{"compound": "orthorhombic Ti3HfN4", "space_group": "Cmmm", "method": "DFT (PBEsol)", "formation enthalpy [eV/atom]": -1.89}
{"compound": "trigonal Hf2CO", "space_group": "P-3m1", "method": "SevenNet-0 (machine-learned potential)", "formation enthalpy [eV/atom]": -1.75}